First-principles data

ZrTa3Al2C2(11-20) surface (space group P3m1, trigonal), thickness t = 6.2 Å by r²SCAN -> N(E) within ~0.2 eV of EF 0.558 states/eV per atom
IrRh2In4(10-11) surface (space group R-3m, rhombohedral), thickness t = 3.8 Å by r²SCAN -> N(E) within ~0.2 eV of EF 0.602 states/eV per atom